DFT results

Calculations on diarsenic trioxide (As2O3) [Ima2] with GGA-PBE yield a density of 4.67 g/cm³, an energy above competing phases of 260 meV/atom and a cohesive energy of 4.00 eV/atom. Experimentally, As2O3 (amorphous) has a density of 3.7385 g/cm³. Experimentally, As2O3 (phase not stated) has a cohesive energy of 4.16 eV per atom (heats of formation).